First-principles data

B3Se2S3I4 in P2/m was studied in r²SCAN+rVV10, where its V/N equals 30.6 Å3/atom.
Within r2SCAN meta-GGA, Na2LiSn in Fm-3m is found to have a V/N of 25.5 Å3/atom.
Within r²SCAN+rVV10, I8 Pd1 Pt1 in I4_1, no. 80 is found to have a ρ of 6.16 g/cc, an energy relative to the most stable decomposition products of 15 meV per atom and a crystal binding energy relative to isolated atoms of 2.37 eV atom⁻¹.
Within r2SCAN meta-GGA, Os1 Re1 U2 in Pmm2, no. 25 is found to have a formation enthalpy of 0.01 eV atom⁻¹.
ZnGa2Te4 in I-42m was studied in r²SCAN+rVV10, where its formation enthalpy equals -0.44 eV atom⁻¹.
Within r²SCAN+U, Fe1 Mg2 Ni1 O4 in Imma, no. 74 is found to have a V/N of 9.5 Å3/atom.
Cr1 F6 Mg1 in R-3, no. 148 was studied in r²SCAN+U, where its ρ equals 3.29 g/cc and its energy relative to the most stable decomposition products equals -42 meV per atom.
Within r²SCAN+D4, Cl8 O7 in P1, no. 1 is found to have a calculated minimum direct band gap of 1.29 eV.